{"compound": "ordered In₀.₅Ga₀.₅Sb", "space_group": "P4/mmm", "system": "ε_[110] = +2%, uniaxial", "method": "DFT-r2SCAN", "computed bandgap [eV]": 0.00, "experimental value": "unstrained In0.5Ga0.5Sb (alloy, F-43m): band gap 0.34 eV"}
{"compound": "L12 TiPd3", "space_group": "Pm-3m", "method": "HISS", "computed bandgap [eV]": 0.00}